Calculated properties

crystal; symmetry; case; measured; functional; remark; formation energy [eV/atom]
ordered Ta0.5Nb0.5Al3; Cmmm; -; -; vdW-DF-cx; -; -0.36
TiCoIr2; P4mm; -; -; PBE; doubtful: it includes the strain energy of another functional's geometry; -0.20
LaCl3; Fm-3m; -; LaCl3 (P63/m): formation enthalpy = -1071.1 kJ/mol (298.15 K); PET-OMat-S (machine-learned potential); -; -2.25
beta-NaN3; -; R3m starting geometry; formation enthalpy = 22 kJ/mol (298 K); PET-OMat-S (machine-learned potential); -; -0.20
CrMo3; Fm-3m; -; -; PBEsol; -; 0.06
Li4Zn4As3P; P-43m; -; -; PBEsol; -; -0.51
PtHg2; P4/mmm; -; formation enthalpy = -5.5 kcal/mol, or -0.0795 eV/atom; PBEsol; -; -0.09
LiBGeO4; I-4; -; -; PBEsol; -; -2.20
D022-TiGa3; -; -; -; PET-OMAD-S (machine-learned potential); -; -0.43
Zr2InN; P6_3/mmc; -; -; LDA; doubtful: it includes the strain energy of another functional's geometry; -1.34
GaBP2; P3m1; -; -; PBEsol; -; -0.15
L21 HfAu2In; -; -; -; PET-OMAD-S (machine-learned potential); -; -0.43
K4HBr3; Pm-3m; -; -; PBEsol; -; -1.40
ordered Sc0.5Al0.5N; P-4m2; -; -; PET-OMAD-S (machine-learned potential); -; -1.51
Al3P2As; P3m1; -; -; PBEsol; -; -0.52
ZrRuNb2N4; P-6m2; -; -; r²SCAN; -; -0.81